4H-SiC (P63mc), C on Si's site next to O on C's site, 4H polytype, charge +1, spin 1/2, on the hexagonal site of C and the quasi-cubic site of Si, about Cs symmetry, nucleus: C with 1 C at 1.56 Å and 3 Si at 1.91 to 1.95 Å, 1.56 Å from the atom with the most spin, mean of 3 alike
functional: hybrid DFT (HSE06)
¹³C hyperfine A-tensor eigenvalue closest to zero: -17.9 MHz
intermediate-magnitude principal value of the ¹³C hyperfine tensor: -23.2 MHz
¹³C hyperfine principal value Azz (largest in magnitude): -25.3 MHz
part of the ¹³C hyperfine constant a_iso due to core-electron spin polarization: 0.51 MHz

hydroxylated monoclinic HfO2(001), with 7.6 bridging OH per nm², then modified (added HF: 5.7 per nm²), recoil ejection of HfF from the surface, 13.02 eV recoil of HfF as a whole along the outward surface normal, 5 Hf-O and 1 Hf-F bonds to the surface, Hf 1.93 Å below the highest atom, 1.06 nm² cell, 0 K, single trajectory, departing fragment = kicked atoms plus any ligands still attached, minus any atoms that broke away
functional: r2SCAN molecular dynamics
remark: may be off, as the trajectory didn't conserve energy well
total on-site magnetic moment of the departing fragment's atoms at 200.8 fs: 0.00 Bohr magnetons
total on-site magnetic moment of the departing fragment's atoms at 263.8 fs: 0.00 Bohr magnetons
total on-site magnetic moment of the departing fragment's atoms at 347.6 fs: 0.00 Bohr magnetons
total on-site magnetic moment of the departing fragment's atoms at 435.7 fs: 0.00 Bohr magnetons
total on-site magnetic moment of the departing fragment's atoms at 515.44 fs: 0.00 Bohr magnetons

gas-phase dissociative ionization e⁻ + YPhCl2 → YCl2⁺ + Ph + 2 e⁻
functional: r2SCAN-D4//ωB97X-D3(BJ)
remark: not checked against measurements
0 K thermochemical threshold energy: 9.78 eV

monoclinic ordered Sc0.125Al0.875N (Cm, no. 8), Pt interstitial (Pt_i), ordered phase of the alloy
functional: DD-RSH-CAM
remark: this charge state isn't settled
Pt–N nearest-neighbour bond length for charge +4: 2.01 Å
Pt–N nearest-neighbour bond length for charge +1: 1.88 Å
Pt–N nearest-neighbour bond length for charge 0: 1.99 Å
Pt–N nearest-neighbour bond length for charge -2: 2.13 Å

α-quartz SiO2(10-10) with 7.6 vicinal silanols per nm², ordered monolayer of the silanetriol C12H28O3Si (O-H* + R-Si(OH)3 → O-Si(OH)2R* + H2O, R = dodecyl), molecular coverage 3.82 nm⁻², 1 per periodic cell
functional: optB88-vdW on rev-vdW-DF2 geometries
remark: this kind of calculation missed its lab check; such changes were mostly too negative; the silanes aren't cross-linked
WF shift vs. uncoated substrate (flat-band vacuum-level step): -0.20 eV

a-InGaZnO (In:Ga:Zn = 3:2:1), 12 Zn atoms, sample 4, generated by quenching, no defect introduced
functional: LAK on r2SCAN geometries
remark: such values missed their lab check; a learned potential made the glass
mean abs(C_Q) of Zn-67 over all sites: 20.8 MHz
mean abs(C_Q) of ⁶⁷Zn (7 sites, Zn–O CN = 4): 25.0 MHz
mean abs(C_Q) of ⁶⁷Zn (5 sites, Zn–O CN = 5): 15.0 MHz

the reaction Ru(EtCp)(dmpd)(g) + 15 O2(g) → Ru(s) + 14 CO2(g) + 8 H2(g) + 2 H2O(g), dmpd: 2,4-dimethylpentadienyl
functional: CCSD(T) with measured sublimation enthalpies
reaction enthalpy ΔH at T = 298 K: -62.92 eV

gaseous Al(iPr)Cl, name: chloro(isopropyl)aluminium
functional: binary-encounter-Bethe (BEB) theory on G0W0 levels//ωB97X-D3(BJ)
remark: not checked against measurements
electron energy at which the ionization cross section peaks: 66 eV

SiH3SiH2 on Ni-terminated δ-Ni2Si(100) (b < a < c setting) with 5.7 Cl nm⁻² preadsorbed, A = 1.05 nm²
functional: rev-vdW-DF2
remark: this method missed its lab check on clean surfaces; the layer rearranges into a higher form than its reference, and a lower one may exist; an adsorbate has partly split; a bond is so stretched that an adsorbate may be little more than its pieces
change in adsorption energy relative to the clean surface (positive = weaker binding): 1.09 eV

In 6-mer on clean Ge(100) reconstructed p(2×2) with buckled dimers, lowest-energy geometry found, no chemical reaction with the support
functional: HSE06+D3(BJ)//r2SCAN+rVV10
remark: the same calculation in r2SCAN+rVV10 missed its lab check; the flat form isn't level
binding energy per atom relative to isolated adatoms (positive = bound): 0.43 eV
cohesive energy per atom of the adsorbed cluster, including its bonding to the surface, vs. free atoms (positive = bound): 2.86 eV
reaction energy for dissociation into adsorbed fragments of 4 and 2 atoms: 0.46 eV

ZnO with 16.7% cation-site Ca doping in the layered-hexagonal (h-BN-type) phase, layers held planar, stress-free, Zn40Ca8O48 SQS supercell, one configuration
functional: DFT (LDA)
remark: not checked against measurements
a lattice parameter: 3.450 Å
unit-cell dimension along the c axis: 4.475 Å

the gas-phase dissociative ionization e⁻ + Ga(NMe2)2 → Ga(NMe2) + NMe2⁺ (rearranged) + 2 e⁻
functional: PBE0-D3(BJ)//ωB97X-D3(BJ)
remark: not checked against measurements
0 K thermochemical threshold energy: 6.89 eV